Calculations on the (101) surface of AuNiBaP (P4/nmm, No. 129) (film thickness 3.7 Å) with hybrid DFT (HSE06) yield a calculated direct band gap of 0.862 eV. Calculations on Bi2Ge2O7 (C2/m) with DFT (PBEsol) yield a calculated direct band gap of 1.929 eV. Calculations on Y2SSe2 (Immm) with hybrid DFT (HSE06) yield a calculated direct band gap of 2.405 eV. With HSE06+D3(BJ), we obtain for a sheet of Zr2Hf3S2Se8 (Cm, No. 8) (1 ML) a calculated direct band gap of 1.396 eV and a hole effective mass mh* harmonically averaged over directions of 0.207 m₀.